Computed values

Within r2SCAN molecular dynamics, the recoil ejection of SO2 from the surface of single-layer MoS$_2$ loaded with 11.5 nm⁻² of added O (kick along the outward normal to the group SO2 as a whole, which has 2 S-O bonds to the surface and whose S lies 3.55 Å below the highest atom, 1.40 nm² cell at 0 K, one trajectory after a recoil of 2.747 eV, the departing fragment being the kicked atoms with any ligands that hung on them, less any that have broken away) (remark: may be off, as the trajectory didn't conserve energy well) is found to have a greatest force pulling the departing fragment back of 3.09 eV/Å and a height of the departing fragment above its starting position at the greatest restoring force of 0.45 Å.